DFT results

With r²SCAN, we obtain for the (0001) surface plane of rhombohedral Ce2Os3Si (No. 166) an E_vac − E_F of 2.79 eV.
Calculations on the (112) surface of Fe3Co (P4/mmm) with r²SCAN yield an E_vac − E_F of 4.23 eV.